Simulation summary

Mn2VSn (No. 225)
functional: r2SCAN
interband imaginary permittivity ε″ at 0.5 eV: 12
interband imaginary permittivity ε″ at 0.75 eV: 17
interband imaginary permittivity ε″ at 1 eV: 15
interband imaginary permittivity ε″ at 1.25 eV: 19
interband imaginary permittivity ε″ at 1.5 eV: 16
interband imaginary permittivity ε″ at 2 eV: 29

Sc3CoAl3Sn2 (No. 189)
functional: r2SCAN
interband imaginary permittivity ε″ at 0.5 eV: 12
interband imaginary permittivity ε″ at 0.75 eV: 11
interband imaginary permittivity ε″ at 1 eV: 15
interband imaginary permittivity ε″ at 1.25 eV: 20
interband imaginary permittivity ε″ at 1.5 eV: 29
interband imaginary permittivity ε″ at 2 eV: 20

IrPdSi (Pnma)
functional: r2SCAN
interband imaginary permittivity ε″ at 0.5 eV: 43
interband imaginary permittivity ε″ at 0.75 eV: 38
interband imaginary permittivity ε″ at 1 eV: 32
interband imaginary permittivity ε″ at 1.25 eV: 32
interband imaginary permittivity ε″ at 1.5 eV: 24
interband imaginary permittivity ε″ at 2 eV: 20

LaMgCu (No. 12)
functional: r2SCAN
interband imaginary permittivity ε″ at 0.5 eV: 81
interband imaginary permittivity ε″ at 0.75 eV: 42
interband imaginary permittivity ε″ at 1 eV: 31
interband imaginary permittivity ε″ at 1.25 eV: 25
interband imaginary permittivity ε″ at 1.5 eV: 22
interband imaginary permittivity ε″ at 2 eV: 16

Ti2VFe (No. 123)
functional: r2SCAN
interband imaginary permittivity ε″ at 3 eV: 21
interband imaginary permittivity ε″ at 5 eV: 9.4

In3Sb (No. 47)
functional: r²SCAN+rVV10
interband imaginary permittivity ε″ at 0.5 eV: 69
interband imaginary permittivity ε″ at 0.75 eV: 99
interband imaginary permittivity ε″ at 1 eV: 109
interband imaginary permittivity ε″ at 1.25 eV: 79
interband imaginary permittivity ε″ at 1.5 eV: 49
interband imaginary permittivity ε″ at 2 eV: 26

TaRuPt2 (No. 123)
functional: r2SCAN
interband imaginary permittivity ε″ at 0.5 eV: 16
interband imaginary permittivity ε″ at 0.75 eV: 31
interband imaginary permittivity ε″ at 1 eV: 38
interband imaginary permittivity ε″ at 1.25 eV: 35
interband imaginary permittivity ε″ at 1.5 eV: 27
interband imaginary permittivity ε″ at 2 eV: 43

ScIr3 (I4/mmm)
functional: r2SCAN
interband imaginary permittivity ε″ at 0.5 eV: 109
interband imaginary permittivity ε″ at 0.75 eV: 69
interband imaginary permittivity ε″ at 1 eV: 55
interband imaginary permittivity ε″ at 1.25 eV: 43
interband imaginary permittivity ε″ at 1.5 eV: 41
interband imaginary permittivity ε″ at 2 eV: 29

CaCu4Al (No. 65)
functional: r2SCAN
interband imaginary permittivity ε″ at 3 eV: 5.2
interband imaginary permittivity ε″ at 5 eV: 4.8

Pt6ZnGa (No. 123)
functional: r2SCAN
interband imaginary permittivity ε″ at 3 eV: 15
interband imaginary permittivity ε″ at 5 eV: 5.9

WNi4Pd3 (No. 139)
functional: r2SCAN
interband imaginary permittivity ε″ at 3 eV: 15
interband imaginary permittivity ε″ at 5 eV: 6.2

NbGe2 (Fddd)
functional: r2SCAN
interband imaginary permittivity ε″ at 0.5 eV: 35
interband imaginary permittivity ε″ at 0.75 eV: 18
interband imaginary permittivity ε″ at 1 eV: 21
interband imaginary permittivity ε″ at 1.25 eV: 22
interband imaginary permittivity ε″ at 1.5 eV: 31
interband imaginary permittivity ε″ at 2 eV: 29

Mg3Pd12Sb (No. 123)
functional: r2SCAN
interband imaginary permittivity ε″ at 0.5 eV: 103
interband imaginary permittivity ε″ at 0.75 eV: 60
interband imaginary permittivity ε″ at 1 eV: 45
interband imaginary permittivity ε″ at 1.25 eV: 33
interband imaginary permittivity ε″ at 1.5 eV: 26
interband imaginary permittivity ε″ at 2 eV: 21

Rh4Pt4In (I4/mmm)
functional: r2SCAN
interband imaginary permittivity ε″ at 0.5 eV: 177
interband imaginary permittivity ε″ at 0.75 eV: 88
interband imaginary permittivity ε″ at 1 eV: 51
interband imaginary permittivity ε″ at 1.25 eV: 37
interband imaginary permittivity ε″ at 1.5 eV: 34
interband imaginary permittivity ε″ at 2 eV: 25

SrIrPdGa2 (P4/nmm)
functional: r2SCAN
interband imaginary permittivity ε″ at 0.5 eV: 65
interband imaginary permittivity ε″ at 0.75 eV: 54
interband imaginary permittivity ε″ at 1 eV: 27
interband imaginary permittivity ε″ at 1.25 eV: 25
interband imaginary permittivity ε″ at 1.5 eV: 25
interband imaginary permittivity ε″ at 2 eV: 18

La2Pd3PtAl4 (No. 115)
functional: r2SCAN
interband imaginary permittivity ε″ at 0.5 eV: 95
interband imaginary permittivity ε″ at 0.75 eV: 52
interband imaginary permittivity ε″ at 1 eV: 32
interband imaginary permittivity ε″ at 1.25 eV: 24
interband imaginary permittivity ε″ at 1.5 eV: 17
interband imaginary permittivity ε″ at 2 eV: 13